r²SCAN, of the electrons alone, at long wavelengths predicts that beta′-MoO3 has a birefringence of 0.503 and a refractive index of 2.341. Experimentally, MoO3 (Pnma) has a refractive index of 2.3. r2SCAN meta-GGA gives orthorhombic AgAlTe3 (Pnma, orthorhombic) an energy of formation of -0.29 eV/atom. r²SCAN+rVV10 gives orthorhombic Tl2CaSiO4 (C2221, orthorhombic) a net moment of 0.00 μB/atom. r²SCAN+U+rVV10 predicts that tetragonal CuNi3O4 (I4/mcm, tetragonal) has a shear modulus of 93 GPa and a Young's modulus of 243 GPa. r2SCAN meta-GGA predicts that monoclinic SrPbLa2Ga2O8 (P21, monoclinic) has a density of 6.58 g/cm³, an energy above competing phases of 26 meV/atom and a cohesive energy of 5.64 eV/atom. Boltzmann equation in r²SCAN+rVV10 predicts that tetragonal Al2BiSb (I-42d, tetragonal) has a ratio of the best direction's lattice thermal conductivity to the worst's at 300 K by the Boltzmann equation in r2SCAN of 1.13, a lattice thermal conductivity in its worst direction at 300 K by the Boltzmann equation in r2SCAN of 16.86 W/(m K), a mean width of the phonons, as a share of their frequency, in r2SCAN with dispersion forces at 300 K of 0.3 % and a mean lattice thermal conductivity at 300 K by the Boltzmann equation in r2SCAN of 18.29 W/(m K). r2SCAN meta-GGA predicts that ε-Cu3Sb (Pmmn) has a bulk modulus of 97 GPa. r2SCAN meta-GGA predicts that HgMo6S8 (R-3) has a density of 6.11 g/cm³, an energy above competing phases of 37 meV/atom, a cohesive energy of 4.60 eV/atom and a states at Fermi level of 0.55 per eV per atom. r²SCAN+rVV10 gives monoclinic Al9Sb7Te3 (Cm, monoclinic) a net moment of 0.00 μB/atom. isotropic Eliashberg theory in r²SCAN predicts that trigonal Sc6O5N (P-3m1, trigonal) has a superconducting temperature by isotropic Eliashberg theory in r2SCAN of 13.9 K. r2SCAN meta-GGA predicts that rhombohedral AlZrV2O6 (R3, rhombohedral) has an energy of formation of -3.01 eV/atom. r2SCAN meta-GGA gives pyrite-type ZnS2 a bulk modulus of 81 GPa. HSE06 hybrid DFT predicts that rhombohedral LaPa7O19 (R3m, rhombohedral) has a calculated least direct gap of 3.46 eV. r2SCAN meta-GGA predicts that cubic Sc3AlB (Pm-3m, cubic) (spin-orbit: if heavy) has a logarithmic mean energy of the phonons that couple in r2SCAN, with any correction for spin-orbit coupling of 22.1 meV, a London penetration depth without defects in r2SCAN, with any correction for spin-orbit coupling of 96 nm, a coherence length without defects in r2SCAN, with any correction for spin-orbit coupling of 23 nm, a spread of the superconducting gap over the Fermi surface in r2SCAN, with any correction for spin-orbit coupling of 46 % and a product of λ and the phonons' mean square energy in r2SCAN, with any correction for spin-orbit coupling of 710 meV². anisotropic Eliashberg theory in r²SCAN gives tetragonal Zr5N4 (I4/m, tetragonal) a superconducting temperature by anisotropic Eliashberg theory in r2SCAN of 13.4 K. r²SCAN+U predicts that monoclinic Cu2Zn3(AsO4)3 (C2/c, monoclinic) has an energy of formation of -1.45 eV/atom.